Simulation summary

La27RuIr17 [P1] by r²SCAN => crystal density 9.86 g/cm3, energy relative to the most stable decomposition products 14 meV per atom, cohesive energy (E_coh) 5.89 eV/atom, density of states at the Fermi energy 0.68 per eV per atom